V2Pt3 in Immm, at 3 GPa by SCAN → density of states N(E) averaged over approximately EF ± 0.2 eV 0.763 states/eV per atom
rock-salt HgSe in Fm-3m, at 6 GPa by optB88-vdW → density of states N(E) averaged over approximately EF ± 0.2 eV 0.509 states/eV per atom, mean Fermi velocity ⟨vF⟩ 6.995 10⁵ m/s